DFT results

Calculations on WK6Rb6O6 (#148) with r²SCAN, from the optical spectrum yield an intraband plasma frequency of 2.02 eV. Calculations on MgTi3N4 (Pm-3m) (wavelength: 633, thickness: 10) with PBEsol, from the optical spectrum yield an intraband plasma frequency of 5.69 eV. With r²SCAN, from the optical spectrum, we obtain for Sc2Tb2BaLi2Te6 (#166) an intraband plasma frequency of 2.47 eV. Calculations on TiLiO2 (#141) with r²SCAN, from the optical spectrum yield an intraband plasma frequency of 2.71 eV. Calculations on Pd5Mg3Li13Ge5Te3 (#160) (wavelength: 633, thickness: 10) with PBEsol, from the optical spectrum yield an intraband plasma frequency of 3.64 eV. Calculations on CdIn (I41md) (wavelength: 633, thickness: 10) with PBEsol, from the optical spectrum yield an intraband plasma frequency of 8.16 eV. With r²SCAN, from the optical spectrum, we obtain for Sc6LuSe8 (#225) an intraband plasma frequency of 4.23 eV. Calculations on V4NbB6 (#65) with r²SCAN, from the optical spectrum yield an intraband plasma frequency of 4.21 eV.